Calculated properties

r2SCAN+rVV10 run on wurtzite-type AlN with scandium substituted on 33.3% of the cation sites, (0001) film, biaxial strain ε = -1%, one quasi-random cation arrangement in an Al32Sc16N48 cell finished: density = 3.416 g/cm³, effective polar phonon frequency (perpendicular to c) = 623 cm-1, effective polar phonon frequency (along c) = 516 cm-1
r2SCAN+rVV10 on r2SCAN geometries run on added K atom in borophosphosilicate glass, 3 B + 2 P per 14 Si, charge state q = +1, arithmetic mean over cells (remark: not checked against measurements; the glass is a bond-switching model) finished: barrier to migrate 10 Å from its lowest site = 1.97 eV
a collision-limit estimate on PBE0-D3(BJ) with Lindemann falloff run on gas-phase reaction AlH(CH3)I → AlH(CH3) + I (remark: not checked against measurements) finished: log10 of an upper bound on the rate constant in s⁻¹ (300 °C, in 100 Pa of N2) = -15.9
r2SCAN ΔSCF on r2SCAN+rVV10 geometries run on bare Si(100), with buckled dimers (p(2×2)), N atom (bonded to H and 2 C, and to Si of the surface) of intact adsorbed HNEt2, coverage 0.85 per nm² (remark: not checked against measurements) finished: core-level N 1s binding-energy shift (relative to N bonded to H and 2 C in gaseous HNEt2) = 1.61 eV, initial-state part of the N 1s shift (relative to N bonded to H and 2 C in gaseous HNEt2) = 3.99 eV, final-state (screening) part of the N 1s shift (relative to N bonded to H and 2 C in gaseous HNEt2) = -2.38 eV
r2SCAN+rVV10 run on polar orthorhombic ZrO2 (space group Pca2_1) with 6.25% of the cations replaced by Y and 6.25% by Ta, (001) film, 0% biaxial strain, Zr28Y2Ta2O64 SQS cell, single domain, axis 1 = long axis, axis 3 ∥ P (fluorite reference) (remark: not checked against measurements) finished: elastic constant C11 = 366 GPa, elastic constant C22 = 383 GPa, elastic constant C33 = 368 GPa, elastic constant C23 = 125 GPa, elastic constant C13 = 109 GPa, elastic constant C12 = 143 GPa
r2SCAN run on Ti on the Al site at the (101)[010] symmetric tilt grain boundary of θ-CuAl2, areal solute density 4.34 atoms/nm² (remark: a lower structure of the clean boundary exists) finished: shortest Ti-Cu distance = 2.70 Å, shortest Ti-Al distance = 2.82 Å, expansion normal to the boundary, relative to the clean one = 0.03 Å
B2GP-PLYP-D3(BJ)//ωB97X-D3(BJ) run on dissociative electron attachment to gas-phase RhOBr2 yielding Br⁻ and RhOBr (remark: not checked against measurements) finished: thermochemical threshold energy at 0 K = -0.64 eV
HSE06 (partly with r2SCAN force constants) + T-matrix and Boltzmann transport run on α-alumina (space group R-3c), P at an interstitial site, charge +3, defect conc. 1E20 cm-3, w/o free-carrier scattering (remark: the same calculation in r2SCAN missed its lab check on dopants that give free carriers; the defect's scattering is probably a little low) finished: mean phonon-defect scattering rate from the force-constant change alone (2 THz) = 1.7 ns⁻¹, mean phonon-defect scattering rate from the force-constant change alone (3 THz) = 9.8 ns⁻¹, mean phonon-defect scattering rate from the force-constant change alone (4 THz) = 42 ns⁻¹, mean phonon-defect scattering rate from the force-constant change alone (6 THz) = 360 ns⁻¹, mean phonon-defect scattering rate from the force-constant change alone (8 THz) = 310 ns⁻¹, mean phonon-defect scattering rate from the force-constant change alone (12 THz) = 280 ns⁻¹
DD-PBE0 on HSE06 geometries run on β-Si3N4 (space group P63/m), Mg on Si's site next to O on N's site, charge 0, spin 1/2, on the N site with 3 Si at a mean 1.74 Å, about C1 symmetry, nucleus: Si with 4 N at 1.72 to 1.74 Å, 1.74 Å from the atom with the most spin, the higher in isotropic coupling's size of 2 such (remark: the isotropic part lacks core polarization) finished: isotropic ²⁹Si hyperfine coupling a = 28.6 MHz, axial ²⁹Si hyperfine coupling b (A∥ = a + 2b) = 0.25 MHz
r2SCAN run on N on O's site in amorphous In-Ga-Zn oxide (In:Ga:Zn = 1:3:2), at an O site originally bonded to Ga at 1.85 Å, In at 2.06 Å, In at 2.12 Å, Zn at 2.47 Å (remark: a learned potential made the glass; not checked against measurements, and a related check on crystals missed; the RPA puts such levels lower in energy; one site in one model) finished: transition level below conduction band (+1/-1) = 1.11 eV
r2SCAN run on a-InGaZnO (In:Ga:Zn = 3:1:1), O atom (bonded to 1 In, 1 Ga and 2 Zn; 2.54 Å from the defect) at an O vacancy holding one H (charge +1; as H on metal; the missing O was bonded to 1 In and 3 Zn; nearest metals Zn at 2.0 Å, Zn at 2.1 Å, Zn at 2.4 Å, In at 2.5 Å and In at 3.0 Å) (remark: not checked against measurements; a learned potential made the glass; without the cell's charged background, about 0.2 eV higher per unit of positive charge; with the core hole its sign may differ) finished: initial-state O 1s binding-energy shift (relative to its element's mean in the defect-free film) = 0.12 eV, initial-state O 1s binding-energy shift (relative to the same atom without the defect) = 0.34 eV
r2SCAN+rVV10 run on a free-standing (001) film of 6 cation layers cut from non-polar orthorhombic (Pbcn) ZrO2, indexed on a 5.0 × 5.6 × 5.2 Å cell, with 2 H2O taken up on each face per 28 Å² cell (remark: not checked against measurements; the Pbcn crystal isn't quite a minimum; it may have no barrier to the lower form; sensitive to the arrangement of H; only metastable) finished: magnitude of the difference between its faces' vacuum levels = 0.00 eV
r2SCAN run on a-InGaZnO4 (low density, 4.75 g/cc), O atom (bonded to 1 In, 1 Ga and 1 Zn; 3.75 Å from the defect) at an O vacancy holding one H (charge +1; as H on metal; the missing O was bonded to 1 In and 3 Zn; nearest metals Zn at 1.9 Å, In at 1.9 Å, Zn at 2.0 Å, Zn at 3.1 Å and Zn at 3.2 Å) (remark: such values missed their lab check; a learned potential made the glass) finished: quadrupole coupling C_Q of ¹⁷O = 4.33 MHz, field-gradient asymmetry η = 0.36
PBEsol ΔSCF on r2SCAN+rVV10 geometries run on hydroxylated α-cristobalite SiO2(101) (single silanols, 4.9 OH/nm²), N atom (in C10H24N3W; bonded to 2 C and W) of the adsorbed product of the step O-H* + W(NtBu)2(NMe2)2 → O-W(NtBu)2(NMe2)* + HNMe2, adsorbate coverage of 0.61 per nm² (remark: its lab check passed, but had no case like this; the product may have lower forms) finished: core-level N 1s binding energy (from the vacuum level of the adsorbate-free surface, calibrated to one measured line) = 404.24 eV
r2SCAN + Boltzmann transport run on face-centred cubic copper with a clean, flat (511) surface, primitive 2D unit cell of the surface (remark: this method missed its lab check) finished: diffuseness 1 - p of electron scattering (share of drift momentum lost, 0 if specular) = 0.502, added resistivity times thickness per surface of a thick film (averaged over current directions) = 6.02 μΩ cm nm, added resistivity times thickness per surface of a thick film (current along [01-1]) = 4.05 μΩ cm nm, added resistivity times thickness per surface of a thick film (current along [2-5-5]) = 7.99 μΩ cm nm, diffuseness 1 - p of electron scattering (share of drift momentum lost, 0 if specular) (before relaxation) = 0.514, added resistivity times thickness per surface of a thick film (if it were fully diffuse) = 11.99 μΩ cm nm
r2SCAN run on a-InGaZnO (In:Ga:Zn = 2:1:1), In atom (bonded to 6 O at 2.10 to 2.23 Å), melt-quench model no. 4, without defects (remark: such values missed their lab check, which had only other elements; a learned potential made the glass; the sign means little, as η is near 1) finished: quadrupole coupling C_Q of ¹¹⁵In = -102 MHz, field-gradient asymmetry η = 0.93